Task: estimate the TASK result for interstitial O near the interface of amorphous La2O3 on amorphous SiO2 (2.0 Å into the amorphous SiO2 from interface 1, bonded to 1 La + 1 O + 1 Si at charge 0, bonded to 2 Si at charge -2) (remark: one site in one model; shallow levels aren't counted; includes a wider rearrangement of the stack).
Answer: q for E_VBM ≤ EF ≤ E_CBM in a-La2O3 -2 e